Simulation summary

Crystal & Case & Theory & Remark & Result \\
\hline
pristine RuAl(110) & surface Ru atom (bonded to H, 6 Al and 4 Ru; level with the adsorbate-free surface's top heavy atom; one of 2 alike) beside reacted HBr (split into Br (on Al and Ru) and H (on Ru)), areal coverage of 1.00 per square nanometer & r²SCAN on r²SCAN+rVV10 geometries & other products may be lower & Bader charge on Ru in the ground state -1.59 e; q$_{Bader}$(Ru) with the core hole (hole charge included) -1.46 e \\
Ru(0001) surface with a monolayer of hydrogen adsorbed at fcc hollow sites & surface Ru atom (bonded to 2 H and 9 Ru, and to O of the adsorbate; level with the adsorbate-free surface's top heavy atom; one of 2 alike) beside intact adsorbed O3, areal coverage of 0.99 per square nanometer & r²SCAN on r²SCAN+rVV10 geometries & at best metastable, as a reacted form is lower; a bond of the surface opens & Bader charge on Ru in the ground state 0.26 e; q$_{Bader}$(Ru) with the core hole (hole charge included) -0.06 e; range (max − min) of Ru 3d5/2 shifts over like atoms in the initial-state approximation 0.23 eV \\